{"compound": "CoTaO4", "space_group": "I41md", "method": "r²SCAN", "magnetic moment [μB per atom]": 0.00}
{"compound": "BiCl2LaS2", "space_group": "Pmn2_1", "method": "r²SCAN", "magnetic moment [μB per atom]": 0.00}
{"compound": "RhAsS", "space_group": "Pmn21", "method": "r²SCAN", "magnetic moment [μB per atom]": 0.00}
{"compound": "thallium monotelluride", "space_group": "I4/mcm", "method": "r2SCAN+rVV10", "magnetic moment [μB per atom]": 0.00}
{"compound": "BeLiP", "space_group": "P6_3mc", "method": "GGA-PBEsol", "magnetic moment [μB per atom]": 0.00}
{"compound": "As4CaY4", "space_group": "I4/mmm", "method": "r²SCAN", "magnetic moment [μB per atom]": 0.00}
{"compound": "Ir2P2Pa", "space_group": "P-3m1", "method": "r²SCAN", "magnetic moment [μB per atom]": 0.00}
{"compound": "Cs3Ga4In5", "space_group": "I-4m2", "method": "r²SCAN", "magnetic moment [μB per atom]": 0.00}